Calculated properties

* corundum (Al2O3), v_O-F_O pair, net spin moment: 0 μB for charge +1, 1 μB for charge 0, metastable defect configuration for charge +1: HSE06 configuration-coordinate difference ΔQ between the q = +1 and q = 0 equilibrium geometries 2.85 amu^½ Å, largest atom displacement on changing charge state, +1/0 0.41 Å
* amorphous ternary oxide containing gallium and zinc in a mole ratio of 1 to 1, Zn atom (bonded to 4 O; 3.65 Å from the defect) at interstitial H (charge -1; as a hydroxyl; nearest metals Ga at 2.5 Å, Ga at 2.6 Å, Zn at 2.6 Å, Zn at 2.9 Å and Zn at 3.4 Å): r2SCAN (remark: not checked against measurements; a learned potential made the glass; metals trap two of the electrons; includes a lasting rearrangement of the glass; without the cell's charged background, about 0.2 eV higher per unit of positive charge; with the core hole its sign may differ) initial-state chemical shift of the Zn 1s binding energy from its mean in the defect-free film 0.34 eV, Zn 1s binding energy shift without final-state effects, relative to the same atom in the absence of the defect 0.04 eV
* hydroxylated monoclinic HfO2(001), with 7.6 bridging OH per nm², band of the antisymmetric Hf-O stretch of O bonded to two Hf and Mo (mixed with the skeletal bend at Mo bonded to Cl and five O; skeletal bend at Hf bonded to seven O; one mode per cell) at the reacting site after the step O-H* + MoO2Cl2 → O-MoO2Cl* + HCl, 1.1 nm² cell: r²SCAN+rVV10 (remark: the product may have lower forms; less sure, as it couples to atoms that were held) fraction of the band's vibrational character from the assigned motion 22 %
* aqueous oxalic acid attack on the Zn-O bond joining Zn(OH)(H2O)2 and OSn(OH)3 in a cluster model of an In/Ga/Zn/Sn oxide like IGZO or ITO, 3 added explicit waters, c(etchant) = 1 mol/L, via initial addition of the new group to the metal: ωB97M-V/SMD//B3LYP-D4 (remark: this method missed its lab check; the metal has fewer neighbors than in many solids, so may react far more easily than its film; the metal may hold too few waters; ωB97M-V's barriers on metals are below measured ones; forms with a further bridge, which can be much lower, were left out) contribution of the gas-phase electronic energy to Δ‡G at T = 25 °C -39.3 kJ/mol, ΔΔG‡_solv (continuum model, 25 °C) 53.3 kJ/mol, ΔZPE term of the free-energy barrier ΔG‡ at 25 °C -4.0 kJ/mol, thermal enthalpy term ΔH‡_therm of the Gibbs energy of activation at 25 °C 0.2 kJ/mol, −TΔS‡ at 25 °C -0.4 kJ/mol